Formula  System  Functional  Remark  Defect-induced shift of the same atom's O K-edge onset [eV]  Shift of the intensity-weighted mean energy of the O K-edge absorption vs. the same atom with the defect absent [eV]
amorphous InGaZnO4  O atom (of a hydroxyl; neighbours Ga at 2.09 Å (which has 5 O), In at 2.11 Å (5 O), Zn at 2.23 Å (5 O); H at 0.991 Å; 0.99 Å from the defect) at interstitial H (charge +1; as a hydroxyl; nearest metals In at 2.5 Å, Ga at 2.6 Å, Ga at 2.7 Å, Zn at 2.7 Å and In at 3.0 Å)  r²SCAN with half a core hole  such values missed their lab check; a learned potential made the glass  1.85  1.28